Computed values

With DFT-LDA, we obtain for Cd4HgSe5 [I-4, #82] (remark: doubtful: it includes the strain energy of another functional's geometry) a heat of formation of -0.45 eV atom⁻¹.
With optB86b-vdW, we obtain for SnReS4 [C2/m] (at 2 GPa) a D(E) averaged from about 0.2 eV below to about 0.2 eV above EF of 0.639 states/eV per atom and a maximum local spin moment of 0.000 Bohr magnetons.